Computed values

formula & symmetry & system & method & remark & result \\
\hline
tetragonal Pb$_{4}$Se$_{3}$Te & P4mm, tetragonal & - & PET-MAD-S 1.6 (machine-learned potential) & doubtful: it includes the strain energy of another functional's geometry & E$_{form}$ -0.6 eV per atom \\
monoclinic ScInAl$_{2}$N$_{4}$ & Pm, monoclinic & +1.5% biaxial strain in (100), no Poisson relaxation & GW (G0W0@PBE) & - & calculated min. direct gap 3.159 eV \\
monoclinic FeCo$_{2}$NiB$_{2}$ & Cm, monoclinic & biaxially strained by +2% in the (010) plane & GGA-PBEsol & - & volume per atom 9 Å³ per atom \\
TiOF2 & P4/mmm & - & GGA-PBE & doubtful & electron band mass 1.49 m_0 \\
trigonal GeSi$_{5}$C$_{6}$ & P3m1, trigonal & fixed SnSi$_{5}$C$_{6}$ cell & GGA-PBE & - & calculated band gap E$_{g}$ 1.8 eV \\
rhombohedral Pb$_{2}$HfSnO$_{6}$ & R3m, rhombohedral & - & HSE06@PBE & - & calculated min. direct gap 4.546 eV \\
trigonal GaAl$_{2}$As$_{3}$ & P3m1, trigonal & - & GGA-PBEsol & without LO-TO splitting & top zone-centre optical mode 369 cm⁻¹ \\
orthorhombic CrNbS$_{4}$ & Cmmm, orthorhombic & biaxially strained by -2.25% in the (001) plane & GGA-PBEsol & - & a-axis length 7.844 angstrom; unit-cell edge length b 7.966 angstrom; lattice parameter c 3.427 angstrom; density 4.237 g/cm^3; mean distance to the closest neighbouring atom 2.306 angstrom; shortest Cr–X distance (X in the first shell) 2.278 angstrom \\